First-principles data

Compound & Case & Functional & Remark & Initial-state O 1s binding-energy shift (relative to its element's mean in the defect-free film) [eV] & Initial-state O 1s binding-energy shift (relative to the same atom without the defect) [eV] \\
\hline
amorphous 2:2:1 indium-gallium-zinc oxide & O atom (bonded to 1 In, 2 Ga and 1 Zn; 3.89 Å from the defect) at interstitial H (charge -1; as a hydroxyl; nearest metals Zn at 2.5 Å, In at 2.7 Å, In at 2.8 Å, Ga at 2.9 Å and Zn at 2.9 Å) & r2SCAN & not checked against measurements; a learned potential made the glass; it may ionize in a larger cell; metals trap two of the electrons, and in HSE06 such forms are almost never as stable as charge +1; includes a lasting rearrangement of the glass; without the cell's charged background, about 0.2 eV higher per unit of positive charge; with the core hole its sign may differ & 0.43 & 0.20 \\
amorphous 2:1:1 indium-gallium-zinc oxide & O atom (bonded to 1 In, 1 Ga and 1 Zn; 3.92 Å from the defect) at an O vacancy (charge 0; the missing O was bonded to 3 In and 1 Ga; nearest metals In at 1.5 Å, In at 1.9 Å, Ga at 2.4 Å, In at 2.8 Å and Zn at 3.2 Å) & r2SCAN & not checked against measurements; a learned potential made the glass; includes a lasting rearrangement of the glass; with the core hole its sign may differ & 0.13 & 0.07 \\
amorphous InGaZnO4 & O atom (bonded to 1 In, 2 Ga and 1 Zn; 3.49 Å from the defect) at interstitial H (charge +1; as a hydroxyl; nearest metals In at 2.4 Å, In at 2.6 Å, Ga at 2.9 Å, In at 3.0 Å and Ga at 3.1 Å) & r2SCAN & not checked against measurements; a learned potential made the glass; without the cell's charged background, about 0.2 eV higher per unit of positive charge; with the core hole its sign may differ & 0.06 & 0.27 \\
amorphous In-Zn oxide (In:Zn = 2:1) & O atom (bonded to 4 In; 3.82 Å from the defect) at an O vacancy (charge +2; the missing O was bonded to 3 In; nearest metals In at 2.2 Å, In at 2.4 Å, In at 2.6 Å, In at 3.2 Å and Zn at 3.3 Å) & r2SCAN & not checked against measurements; a learned potential made the glass; without the cell's charged background, about 0.2 eV higher per unit of positive charge; with the core hole its sign may differ & -0.05 & -0.05 \\